Q: What does PET-MAD-S 1.6 (machine-learned potential) give for YScAuAg [F-43m]?
A: The enthalpy of formation is -0.58 eV/atom.

Task: estimate the PBEsol result for PtPd8Zn2 [C2/m].
Answer: enthalpy of formation -0.25 eV/atom

Q: What does PBEsol give for KNa2Au3AsP [R3m]?
A: The enthalpy of formation is -0.41 eV/atom.

Task: estimate the PET-OMat-S (machine-learned potential) result for Fe2Co3Ga [P-3m1].
Answer: enthalpy of formation -0.17 eV/atom

Task: estimate the PBEsol result for NiSbAs [Pmn2_1].
Answer: enthalpy of formation -0.26 eV/atom

Task: estimate the LDA result for ordered Ta1.5Nb1.5Pt [R32] (remark: doubtful: it includes the strain energy of another functional's geometry).
Answer: enthalpy of formation -0.40 eV/atom

Q: What does vdW-DF2 give for W2BC2 [Imm2] (remark: doubtful: it includes the strain energy of another functional's geometry)?
A: The enthalpy of formation is 0.60 eV/atom.

Task: estimate the BEEF-vdW result for Mg3Ag2Ga4Al2 [P-3m1] (remark: doubtful: it includes the strain energy of another functional's geometry).
Answer: enthalpy of formation -0.03 eV/atom